DFT results

* Ga₃AlP₄ (space group No. 215), carbon dopant on a gallium site (C_{Ga}), atomically ordered alloy: r²SCAN r_min(C–P), charge state q = +1 1.97 Å, off-center displacement of C (charge state +1) 0.02 Å, r_min(C–P), charge state q = 0 1.88 Å, off-center displacement of C (charge state 0) 0.41 Å, r_min(C–P), charge state q = -1 1.82 Å, off-center displacement of C (charge state -1) 0.79 Å